| Formula | Symmetry | System | Theory | Result | expt. |
|---|---|---|---|---|---|
| Na<sub>2</sub>MgFeH<sub>6</sub> | P-3m1 | - | r2SCAN | volume 11 Å³/atom | - |
| CaMgMo<sub>2</sub>N<sub>4</sub> | P-3m1 | - | HSE06 | calculated band gap 0.8 eV | - |
| CsKCr<sub>3</sub>S<sub>4</sub> | P1 | - | r2SCAN+rVV10 | volume 25 Å³/atom | - |
| CdZn(SeCN)<sub>4</sub> (zinc cadmium selenocyanate) | I-4 | - | r2SCAN | formation energy 0.1 eV/atom | - |
| cubic lithium bismuthide | - | - | HSE06 | calculated least direct gap 1.64 eV; density 5.14 g/cm³; energy above competing phases -74 meV/atom | density = 5.03 g/cm³ (X-ray density) |
| FeRhF6 | R-3 | - | r2SCAN+U fit to orders, Monte Carlo | Curie temperature by the fit to orders 25 K | - |
| Cs<sub>4</sub>Na<sub>2</sub>O | I4/mmm | - | PBE | volume 60 Å³/atom | - |
| Ni<sub>2</sub>O<sub>3</sub>(ClO<sub>4</sub>) | P-3 | - | r2SCAN | formation energy -0.5 eV/atom | - |
| ordered Ga<sub>0.5</sub>Al<sub>0.5</sub>Te | P-6m2 | - | r2SCAN+D4 | volume 31 Å³/atom | - |
| SrMnO<sub>3</sub> (strontium manganite) | P6<sub>3</sub>/mmc | - | r2SCAN | largest atomic moment 2.37 μB; magnetisation 0.00 T; lead of parallel spins over the best other order -171 meV per magnetic atom | SrMnO3 (cubic perovskite, Pm-3m): ordered moment = 2.6 μB (for Mn) |
| LiCu2O2 | Pnma | - | r2SCAN | density 5.51 g/cm³; energy above competing phases -19 meV/atom; cohesive energy 4.11 eV/atom | - |
| Na2Ca(SO4)2 | C2/c | - | r2SCAN0 | calculated band gap 8.9 eV | - |
| Mg<sub>3</sub>Nb<sub>6</sub>O<sub>11</sub> | P-3m1 | - | PBE | net magnetic moment 0.0 μB/atom | - |
| Te<sub>2</sub>Cl (ditellurium chloride) | P-1 | no spin | r2SCAN+D4 | density 4.74 g/cm³ | Te2Cl (Pnma): density = 5.08 g/cm³ (single crystal, X-ray density, X-ray diffraction) |
| GdFeNi<sub>5</sub>Si<sub>4</sub> | Amm2 | - | r2SCAN | density 7.43 g/cm³; energy above competing phases 29 meV/atom; cohesive energy 5.20 eV/atom; states at Fermi level 0.54 per eV per atom | - |
| CdSe (cadmium selenide) | Cmcm | - | r2SCAN+rVV10 | density 6.44 g/cm³; energy above competing phases 176 meV/atom; cohesive energy 2.57 eV/atom | CdSe (P63mc): cohesive energy = 484 kJ/mol (heats of formation); CdSe (hexagonal, P63mc): density = 5684 kg/m³, or 5.684 g/cm³ (single crystal, 298 K) |
| BaTcBr<sub>6</sub> | R-3m | - | r2SCAN+rVV10 | net magnetic moment 0.0 μB/atom | - |
| Na<sub>2</sub>LiCrF<sub>6</sub> | P2<sub>1</sub>/c | - | r2SCAN+U | density 3.33 g/cm³ | - |
| RuRhSi | Pnma | - | r2SCAN | net magnetic moment 0.0 μB/atom | - |
| V<sub>2</sub>CoB<sub>6</sub> | P6/mmm | - | PBE | net magnetic moment 0.0 μB/atom | - |
| AuGaTe<sub>2</sub> | I-42d | - | r2SCAN+rVV10 | formation energy -0.2 eV/atom | - |
| Mg<sub>2</sub>H<sub>2</sub>O | P-3m1 | - | r2SCAN+rVV10 | density 2.23 g/cm³; energy above competing phases 58 meV/atom; cohesive energy 3.55 eV/atom | - |
| PdBeP | P-62m | - | r2SCAN | formation energy -0.1 eV/atom | - |
| BMoO3 | #167 | - | r2SCAN+U | calculated band gap 3.5 eV | - |